First-principles data

AlSe (aluminum monoselenide) (space group P-62c) by r2SCAN+rVV10 -> formation energy -0.81 eV per atom
H₂SiCO (space group I4/m), non-spin-polarized by r2SCAN+rVV10 -> formation energy -1.07 eV per atom